DFT results

* hexagonal PtPb: r2SCAN+rVV10 spin polarisation of the current, negative for the minority spin 0.0 %, root-mean-square Fermi velocity 9.41 10⁵ m/s, lowest plasma frequency of any direction 5.45 eV, resistivity times mean free path 10.1 10⁻¹⁶ Ω m², resistivity times mean free path, along the best axis 8.6 10⁻¹⁶ Ω m², resistivity times mean free path, along the worst axis 16.2 10⁻¹⁶ Ω m²